Computed values

We ran r2SCAN+rVV10 on HfO2-La2O3-ZrO2 glass (24.2 mol% La2O3 and 18.6 mol% ZrO2, balance HfO2) (remark: a learned potential made the glass; this method failed its lab check; its conductivities tend to be low) and found that its Allen-Feldman thermal conductivity at 300 K is 0.777 W/(m K) and its thermal diffusivity at 300 K is 0.332 mm²/s.

When In0.95Al0.05O1.5 glass is calculated with r2SCAN+rVV10 (remark: a learned potential made the glass; this method failed its lab check; its conductivities tend to be low), the Allen-Feldman thermal conductivity at 300 K is 0.783 W/(m K) and the thermal diffusivity at 300 K is 0.317 mm²/s.

We ran r2SCAN+rVV10 on Si0.79Al0.12Zr0.09OxNy glass (N/(N+O) = 0.66) (remark: a learned potential made the glass; this method failed its lab check; its conductivities tend to be low) and found that its Allen-Feldman thermal conductivity at 300 K is 1.16 W/(m K) and its thermal diffusivity at 300 K is 0.557 mm²/s.

We ran r2SCAN+rVV10 on amorphous Hf57Zr23Ta15Si5 oxide (remark: a learned potential made the glass; this method failed its lab check; its conductivities tend to be low) and found that its Allen-Feldman thermal conductivity at 300 K is 0.849 W/(m K) and its thermal diffusivity at 300 K is 0.339 mm²/s.

When Al0.62Si0.3Ba0.08OxNy glass (N/(N+O) = 0.34) is calculated with r2SCAN+rVV10 (remark: a learned potential made the glass; this method failed its lab check; its conductivities tend to be low), the Allen-Feldman thermal conductivity at 300 K is 1.10 W/(m K) and the thermal diffusivity at 300 K is 0.514 mm²/s.

When amorphous As26Se69S5 is calculated with r2SCAN+rVV10 (remark: a learned potential made the glass; this method failed its lab check; its conductivities tend to be low), the Allen-Feldman thermal conductivity at 300 K is 0.142 W/(m K) and the thermal diffusivity at 300 K is 0.108 mm²/s.

When S32Sb40Se28 glass is calculated with r2SCAN+rVV10 (remark: a learned potential made the glass; this method failed its lab check; its conductivities tend to be low), the Allen-Feldman thermal conductivity at 300 K is 0.181 W/(m K) and the thermal diffusivity at 300 K is 0.134 mm²/s.

We ran r2SCAN+rVV10 on Ti0.88Nb0.12O2.06 glass (remark: a learned potential made the glass; this method failed its lab check; its conductivities tend to be low) and found that its Allen-Feldman thermal conductivity at 300 K is 1.14 W/(m K) and its thermal diffusivity at 300 K is 0.441 mm²/s.

When Al2O3-HfO2 glass (43.9 mol% Al2O3, balance HfO2) is calculated with r2SCAN+rVV10 (remark: a learned potential made the glass; this method failed its lab check; its conductivities tend to be low), the Allen-Feldman thermal conductivity at 300 K is 0.965 W/(m K) and the thermal diffusivity at 300 K is 0.386 mm²/s.

When Ga0.87Sn0.13O1.565 glass is calculated with r2SCAN+rVV10 (remark: a learned potential made the glass; this method failed its lab check; its conductivities tend to be low), the Allen-Feldman thermal conductivity at 300 K is 0.897 W/(m K) and the thermal diffusivity at 300 K is 0.347 mm²/s.

When Al2O3-Ta2O5-TiO2-SiO2 glass (26.2 mol% TiO2, 20 mol% SiO2 and 13.8 mol% Ta2O5, balance Al2O3) is calculated with r2SCAN+rVV10 (remark: a learned potential made the glass; this method failed its lab check; its conductivities tend to be low), the Allen-Feldman thermal conductivity at 300 K is 0.982 W/(m K) and the thermal diffusivity at 300 K is 0.419 mm²/s.

When Al0.48Zr0.31La0.21OxNy glass (N/(N+O) = 0.13) is calculated with r2SCAN+rVV10 (remark: a learned potential made the glass; this method failed its lab check; its conductivities tend to be low), the Allen-Feldman thermal conductivity at 300 K is 0.910 W/(m K) and the thermal diffusivity at 300 K is 0.392 mm²/s.

When HfO2-La2O3 glass (27.4 mol% La2O3, balance HfO2) is calculated with r2SCAN+rVV10 (remark: a learned potential made the glass; this method failed its lab check; its conductivities tend to be low), the Allen-Feldman thermal conductivity at 300 K is 0.778 W/(m K) and the thermal diffusivity at 300 K is 0.333 mm²/s.

We ran r2SCAN+rVV10 on Ge26Se56Te18 glass (remark: a learned potential made the glass; this method failed its lab check; its conductivities tend to be low) and found that its Allen-Feldman thermal conductivity at 300 K is 0.128 W/(m K) and its thermal diffusivity at 300 K is 0.105 mm²/s.

We ran r2SCAN+rVV10 on HfO2-Al2O3-SiO2 glass (25.6 mol% SiO2 and 16.3 mol% Al2O3, balance HfO2) (remark: a learned potential made the glass; this method failed its lab check; its conductivities tend to be low) and found that its Allen-Feldman thermal conductivity at 300 K is 0.738 W/(m K) and its thermal diffusivity at 300 K is 0.315 mm²/s.

We ran r2SCAN+rVV10 on Ge0.1429Sb0.2857Te0.5714 glass (remark: a learned potential made the glass; this method failed its lab check; its conductivities tend to be low) and found that its Allen-Feldman thermal conductivity at 300 K is 0.166 W/(m K) and its thermal diffusivity at 300 K is 0.139 mm²/s.